DFT results

We ran r²SCAN+rVV10 on orthorhombic Sb3Te in Cmcm and found that its lightness (L*) is 93, its a* value is 1, its b* (CIELAB color) is -1 and its CIELAB chroma C* is 2.
When V8Cr2Co in C2/m is calculated with r2SCAN, the imaginary part of the dielectric constant due to interband transitions at 3 eV is 25 and the imaginary part of the dielectric constant due to interband transitions at 5 eV is 9.6.
When CsCl-type MnZn is calculated with r2SCAN, the R(450 nm) is 31 %, the R(550 nm) is 40 %, the R(633 nm) is 54 % and the R(650 nm) is 57 %.
When orthorhombic Mg2NiPdGe2 in Ibam is calculated with r2SCAN, the nickel 3d density of states at the Fermi energy per eV per nickel atom is 0.80, the palladium 4d density of states at the Fermi energy per eV per palladium atom is 0.38, the germanium 4s density of states at the Fermi energy per eV per germanium atom is 0.051 and the germanium 4p density of states at the Fermi energy per eV per germanium atom is 0.66.
We ran r²SCAN shifted to the HSE06 gap + SOC on Tl3BiI4Br2 in C2 and found that its calculated absorption threshold measured from the band-gap energy is 0.13 eV, its direct absorption edge (α = 10 μm⁻¹) is 2.34 eV, its direct optical absorption coefficient α at λ = 589 nm is 2.6 per μm and its limiting efficiency of a 0.5-micrometre-thick solar cell based on the direct absorption spectrum is 23.1 %.
When monoclinic PbGaNbO5 in C2/c is calculated with r2SCAN, the effective hole mass along a direction tilted 14° from the normal to the b–c plane is 0.51 m0, the effective mass of holes in the b direction is 0.62 m0 and the hole effective mass at 14 degrees from the crystallographic c direction is 2.0 m0.
We ran r2SCAN on monoclinic BaHfGeO5 in C2/c and found that its E(VB) − E(VB−1) is 0.03 eV.
We ran r2SCAN on rhombohedral BaPtCuAl in R3m and found that its B0 is 65 GPa.
When orthorhombic YScSe3 in Imm2 is calculated with r²SCAN+rVV10, the Vzz(Y) is -0.36 ×10²¹ V/m², the electric field gradient asymmetry η at the yttrium nucleus is 0.99, the Vzz(Sc) is 1.54 ×10²¹ V/m², the electric field gradient asymmetry η at the scandium nucleus is 0.28, the magnitude of e²qQ/h at the Sc site is 8.21 MHz and the maximum scandium nuclear quadrupole resonance (NQR) frequency is 1.75 MHz.
When trigonal KIn3O2F6 in P-3m1 is calculated with r²SCAN + SOC, the VB spin splitting is 0.00 meV, the VB spin-splitting coefficient α is 0.00 eV Å, the conduction-band spin splitting Δc is 0.00 meV and the spin-splitting strength α in the conduction band is 0.00 eV Å.
We ran r²SCAN+U on orthorhombic Tl2Pu2Br7 in Cmmm and found that its mean net atomic charge of Tl from Bader analysis is 0.72 e, its mean net atomic charge of Pu from Bader analysis is 1.77 e and its mean net atomic charge of Br from Bader analysis is -0.71 e.
We ran r2SCAN on monoclinic Ni8SiAs2 in C2/m and found that its Vzz(Si) is 2.86 ×10²¹ V/m², its electric field gradient asymmetry η at the silicon nucleus is 0.84, its Vzz(As) is 3.22 ×10²¹ V/m², its electric field gradient asymmetry η at the arsenic nucleus is 0.45, its magnitude of e²qQ/h at the As site is 24.2 MHz and its maximum arsenic nuclear quadrupole resonance (NQR) frequency is 12.5 MHz.
We ran r²SCAN+rVV10 on NiNF in P-3m1 and found that its closest N–N contact distance is 1.25 Å, its NN Ni–N separation is 1.99 Å and its NN Ni–F separation is 2.02 Å.
We ran r²SCAN+rVV10 on triclinic C10H16ClN2S4Sb in P-1 and found that its formation energy relative to the convex hull is 138 meV atom⁻¹, its energy of cohesion is 4.28 eV per atom, its theoretical density is 1.97 g/cc and its formation energy with SOC is -0.151 eV per atom.
We ran r2SCAN on monoclinic TiSnF6 in C2/m and found that its electron density-of-states effective mass is 5.9 m0, its effective density of states in the conduction band at room temperature is 3.6e+20 per cm³, its spacing of the two lowest CBs is 0.00 eV, its valence-band hole effective mass is 0.94 m0, its hole DOS effective mass is 1.6 m0 and its effective DOS Nv (T = 300 K) is 5.1e+19 per cm³.
When monoclinic CuNiSe3 in C2/m is calculated with r2SCAN, the bare conduction-electron plasma energy Ep is 2.94 eV, the smallest eigenvalue of the unscreened plasma frequency tensor is 2.00 eV, the lowest plasmon energy ħω_pl is 20.00 eV, the plasmonic FOM (−Re ε/Im ε) at 633 nm is 0.32, the solar energy absorption of an opaque layer is 40 % and the T_vis of a 10 nm film is 26 %.
We ran r²SCAN + SOC on rhombohedral SrHf(BO3)2 in R-3 and found that its VB spin splitting is 0.00 meV, its VB spin-splitting coefficient α is 0.00 eV Å, its conduction-band spin splitting Δc is 0.00 meV and its spin-splitting strength α in the conduction band is 0.00 eV Å.
We ran r2SCAN on rhombohedral YRhF6 in R-3 and found that its me* (∥ ab) is 2.4 m0 and its effective mass of electrons along the crystallographic c axis is 2.1 m0.
We ran r²SCAN+U on CsRbFeF6 in I-4m2 and found that its hole eff. mass (ab plane) is 8.9 m0.
We ran r2SCAN on La2ZnZrO6 in R-3 and found that its NN Zr–O separation is 2.08 Å, its NN Zn–O separation is 2.11 Å and its NN La–O separation is 2.36 Å.
We ran r2SCAN on HfCuIn in Cmcm and found that its resistivity–mean free path product along the worst axis is 28.6 ×10⁻¹⁶ Ω m².
We ran r2SCAN on Hf4RuCu in P4/mmm and found that its magnitude of e²qQ/h at the Cu site is 19.1 MHz and its maximum copper nuclear quadrupole resonance (NQR) frequency is 9.57 MHz.
We ran r²SCAN+rVV10 on monoclinic KCePdSe3 in P2_1/m and found that its cerium 5d density of states at the Fermi energy per eV per cerium atom is 0.052, its cerium 4f density of states at the Fermi energy per eV per cerium atom is 0.38, its palladium 4d density of states at the Fermi energy per eV per palladium atom is 0.52 and its selenium 4p density of states at the Fermi energy per eV per selenium atom is 0.19.
When tetragonal HfTiCu3 in P4/nmm is calculated with r2SCAN, the imaginary part of the dielectric constant due to interband transitions at 0.5 eV is 38, the imaginary part of the dielectric constant due to interband transitions at 0.75 eV is 28, the imaginary part of the dielectric constant due to interband transitions at 1 eV is 37, the imaginary part of the dielectric constant due to interband transitions at 1.25 eV is 29, the imaginary part of the dielectric constant due to interband transitions at 1.5 eV is 26 and the imaginary part of the dielectric constant due to interband transitions at 2 eV is 25.